Calculated properties

1. Co₂PtZn₂ in No. 139, double counting: fixed, kelvin: 600: PBEsol+DMFT at 600 K with a fixed double counting, paramagnetic DMFT-calculated electronic gap of the paramagnet 0.0 eV, DMFT mass enhancement 1/Z 3.3, electronic specific heat coefficient γ per formula unit from dynamical mean-field theory 98.1 mJ/(mol K²), largest persistent on-site moment along one axis in the paramagnetic DMFT solution 1.0 Bohr magnetons, largest unscreened (instantaneous) local moment along one axis within DMFT 1.62 Bohr magnetons
2. Mo₃O(P₂O₇)₂ in No. 59: r2SCAN+U maximum on-site magnetic moment 1.69 Bohr magnetons, saturation magnetisation μ_0M_s 0.00 T, energy change from FM to the most stable non-FM ordering -17 meV per magnetic atom
3. K₈Fe₃S₈ in No. 5: r2SCAN meta-GGA calculated direct band gap 1.20 eV
4. ThSiS in I4/mmm: r2SCAN meta-GGA elastic shear modulus 67.5 GPa, Young's modulus E 168 GPa
5. BaMgH4 in Cmcm: HSE06 hybrid DFT calculated direct band gap 3.59 eV, density ρ 3.41 g cm⁻³, energy above the lowest-energy combination of other phases 5 meV atom⁻¹
6. KBe2(BO3)F2 in R32: r2SCAN+rVV10 formation energy -3.1 eV atom⁻¹
7. TiTaCo₂ in No. 225: DFT (PBE) maximum on-site magnetic moment 1.05 Bohr magnetons, saturation magnetisation μ_0M_s 0.00 T, magnitude of the spin polarisation of the Fermi-level density of states 0.0 %, energy change from FM to the most stable non-FM ordering -11 meV per magnetic atom
8. AgMg₂AlS₄ in No. 62: HSEsol average volume per atom 22 Å³/atom